Computed values

Within DFT (PBEsol), CsIBrF [No. 139] (remark: doubtful) is found to have a hole conductivity effective mass (directional harmonic mean) of 1.629 m₀.